SiMe3(NMe2) adsorbed on bare wurtzite ZnO(10-10), coverage 0.75 per nm², intact by r2SCAN+rVV10 → shortest bond length between an N atom of the adsorbate and an Zn atom of the surface 2.13 Å, largest-magnitude change in Si-N bond length on adsorption (signed) 0.081 Å, largest-magnitude change in C-N bond length on adsorption (signed) 0.041 Å, largest-magnitude change in Si-C bond length on adsorption (signed) -0.016 Å